Simulation summary

K3TaNb2O9 (potassium tantalum niobium oxide) in Cmmm
functional: DFT (PBE)
remark: doubtful: it includes the strain energy of another functional's geometry
energy of formation: -2.62 eV/atom